DFT results

DFT (LDA) run on Be2Cd2SeTe3 (P3m1, #156) finished: harmonic mean of the directional hole effective masses = 0.245 m_e
DFT-HSE06 run on MnC18N5H16O4 (P-1, #2), uniaxial strain ε = +3% along [001] (remark: doubtful) finished: harmonic mean of the directional hole effective masses = 1.874 m_e
SG4 run on Ba4SbTe2I (I4/mmm, #139) finished: harmonic mean of the directional hole effective masses = 0.330 m_e
rVV10 run on C4H6O2Se2 (P-1, #2) finished: harmonic mean of the directional hole effective masses = 2.692 m_e
rVV10 run on NbS2H (R3m, #160) finished: harmonic mean of the directional hole effective masses = 1.086 m_e
mBEEF run on TiMgLi2S4 (I-4, #82) (remark: doubtful) finished: harmonic mean of the directional hole effective masses = 1.659 m_e
DFT-PBEsol run on ZnPbS2 (I-42d, #122) finished: harmonic mean of the directional hole effective masses = 1.015 m_e
AK13 run on In4Cu4Se7S (Imm2, #44) finished: harmonic mean of the directional hole effective masses = 0.324 m_e